At the r2SCAN meta-GGA level, technetium ruthenium antimonide (Tc₅RuSb) (space group P4/mmm) shows a formation energy of 0.2 eV per atom.
At the r2SCAN meta-GGA level, LaHfFe2 (space group P21/m) shows a formation energy of -0.1 eV per atom.
At the r2SCAN meta-GGA level, Ca4Y2Mn3Al9 (space group C2/m) shows a formation energy of -0.4 eV per atom.
At the r2SCAN meta-GGA level, strontium gadolinium oxide (Sr₂Gd₂O₅) (space group C2/m) shows a formation energy of -3.3 eV per atom.
At the r2SCAN meta-GGA level, Ti₄MnAl₃ intermetallic (space group P4/mmm) (NM calculation) shows a formation energy of -0.3 eV per atom.
According to r2SCAN meta-GGA, magnesium tantalum oxide (Mg₃TaO₅) (space group P2₁/m) has a formation energy of -2.8 eV per atom.
At the r2SCAN+rVV10 level, zinc gold gallium selenide (ZnAu₃GaSe₄) (space group P2) shows a formation energy of -0.3 eV per atom.
At the r2SCAN meta-GGA level, tantalum molybdenum carbide (TaMo₄C) (space group P2₁3) shows a formation energy of 0.1 eV per atom.
According to r2SCAN+rVV10, ScAlP (space group P4/nmm) has a formation energy of -1.1 eV per atom.
According to r2SCAN+rVV10, MoSbS₄ (space group P1) has a formation energy of -0.6 eV per atom.
According to r2SCAN meta-GGA, cadmium iridium oxide (Cd₃IrO₆) (space group R3) has a formation energy of -1.0 eV per atom.
According to r2SCAN meta-GGA, Cu4WO5 (space group C2) has a formation energy of -1.2 eV per atom.